Calculated properties

Formula, Symmetry, Case, Theory, Remark, Result
gaseous SiCl(NMe2)2, -, name: chlorobis(dimethylamido)silicon, binary-encounter-Bethe (BEB) theory on Hartree-Fock orbitals with an ωB97M-V threshold, not checked against measurements, Maxwell-averaged electron ionisation rate coefficient ⟨σv⟩ at T_e = 2 eV 7.5e-16 m³/s; Maxwell-averaged electron ionisation rate coefficient ⟨σv⟩ at T_e = 3 eV 4.8e-15 m³/s; Maxwell-averaged electron ionisation rate coefficient ⟨σv⟩ at T_e = 5 eV 2.8e-14 m³/s; Maxwell-averaged electron ionisation rate coefficient ⟨σv⟩ at T_e = 10 eV 1.4e-13 m³/s
[Bi(H2PO4)(OH)(H2O)4]⁺ dissolved in water, -, "pentagonal pyramidal, singlet, ligand bound by 1 phosphoryl O, protonated at phosphoryl O ×2; ligand, in any protonation state: phosphate", B3LYP-D4/C-PCM with 12 explicit outer waters, -, average Bi–O(phosphoryl) bond length 2.372 Å; average Bi–O distance to the hydroxo ligands 2.133 Å; mean Bi–O(water) bond distance 2.543 Å; count of donated hydrogen bonds to outer-sphere water 8; number of solute–outer water hydrogen bonds with the solute as acceptor 5
"initially bare W(110), then modified (added H: 14.2 per nm²)", -, "recoil ejection of W from the surface, kick along the outward normal to the W atom, which has 10 W-W and 3 W-H bonds to the surface and lies 1.10 Å below the highest atom, 0.85 nm² cell at 0 K, one trajectory after a recoil of 11.39 eV", r2SCAN molecular dynamics, -, maximum restoring force on the W atom 4.09 eV/Å; upward displacement of the W atom at maximum force 1.87 Å; polar ejection angle θ as the W clears the surface 35 deg; lateral kinetic energy of the W atom as it clears the surface 0.20 eV; slab kinetic energy at the moment of W escape 0.86 eV; maximum atomic displacement in the slab as the W atom clears the surface 0.36 Å
zinc-blende gallium phosphide, "F-43m, cubic", "O_{P}–Zn_{Ga} complex, charge 0, C3v symmetry, local vibrational mode: the highest of 2, 2-fold degenerate", HSE06 at r2SCAN's lattice, may lie within the host's longitudinal optical band, "harmonic vibrational frequency (64-site supercell, single k-point) 427 1/cm"
"GaEt3 adsorbed on AlN(0001), with NH2 on three in four of the top Al atoms and NH3 on the rest", -, "coverage 1.00 per nm², intact", r2SCAN+rVV10, the slab has an unscreened polarization field, shortest bond from adsorbate Ga to surface N 2.39 Å; largest change in gallium-carbon bond length on adsorption 0.033 Å
"freestanding (11-20)-oriented film of wurtzite GaN (P63mc, 5 cation layers thick)", -, bare, r2SCAN+rVV10, the same calculation in HSE06 missed its lab check; the k-mesh can miss a band edge, mean bulk-based ionization potential (IP) of the top and bottom surfaces 6.20 eV
tetragonal (P42/nmc) Hf0.5Zr0.5O2 with Ba on 6.25% of the cation sites and compensating vacancies on 3.12% of the O sites, -, "clamped to the polar phase's (111) plane at -2% biaxial strain, in its own lowest orientation, one quasi-random Hf15Zr15Ba2O62 cell", PBEsol, "not checked against measurements; the tetragonal cell is distorted, and is tetragonal only on average", short lattice constant of the pseudocubic cell 5.100 Å; b_pc (a_pc ≤ b_pc ≤ c_pc) 5.113 Å; largest of the three pseudocubic cell lengths 5.200 Å
"amorphous multicomponent oxide with In, Ga and Zn cations in a mole ratio of 2:3:1", -, "O atom (bonded to 3 In; 3.48 Å from the defect) at interstitial H (charge -1; as H on metal; nearest metals Ga at 1.6 Å, In at 2.2 Å, Ga at 3.0 Å, Zn at 3.0 Å and Ga at 3.3 Å)", HSE06 on r2SCAN geometries, "such values missed their lab check; a learned potential made the glass; usually not the lowest form at this charge; includes a lasting rearrangement of the glass; the sign means little, as η is near 1", ¹⁷O quadrupole coupling C_Q (eQV_zz/h) 4.43 MHz
trinickel aluminide, "Pm-3m, cubic", "bound F–vacancy pair, with the vacancy on the Ni site,, F next to 1 Al and 2 Ni", r²SCAN, "run without spin, though r2SCAN would give the crystal moments", d_min(F-Al) 1.86 Å; d_min(F-Ni) 2.11 Å; F–vacancy distance (vacancy on the nearest ideal Ni site) 0.78 Å
amorphous SiO2 with 4.1 OH/nm², -, "band of the O-H stretch of hydrogen-bonded OH bonded to Hf and Si (one mode per cell) at the reacting site before the step O-H* + O-HfCl3* → (O)2HfCl2* + HCl (earlier: HfCl4 binds at O-H and loses Cl as HCl), 1.5 nm² cell", PBEsol, "such values missed their lab check in r2SCAN+rVV10; one small patch, and a learned potential made the glass", harmonic vibrational frequency 3282 1/cm
amorphous In-Ga-Zn oxide (In:Ga:Zn = 3:1:2), -, "Ga atom (bonded to 4 O; 3.85 Å from the defect) at an O vacancy holding one H (charge +1; as H on metal; the missing O was bonded to 3 In; nearest metals In at 2.1 Å, In at 2.2 Å, In at 2.6 Å, Zn at 3.3 Å and Zn at 3.5 Å)", LAK on r2SCAN geometries, such values missed their lab check; a learned potential made the glass, C_Q(⁷¹Ga) -8.8 MHz
MoO2Br2 on Mo/N-terminated β-Mo2N(001), -, -, detailed balance with unit sticking on r2SCAN+rVV10//rev-vdW-DF2, the same calculation in rev-vdW-DF2 missed its lab check on binding energies, log10 of the rate constant for desorption in s⁻¹ at 200 °C -45.6; log10 of the rate constant for desorption in s⁻¹ at 300 °C -34.4; log10 of the rate constant for desorption in s⁻¹ at 400 °C -26.6